compound  functional  minimum adsorbate–surface B–Cu distance [Å]  minimum adsorbate–surface N–Cu distance [Å]  adsorbate B–N bond length [Å]  maximum N–C bond distance in the adsorbate [Å]  internal C-C bond length of the adsorbate [Å]
BN(C(CH3)(NCH3))(CH3) adsorbed on Cu(111)  rev-vdW-DF2  1.97  2.04  1.44  1.47  1.50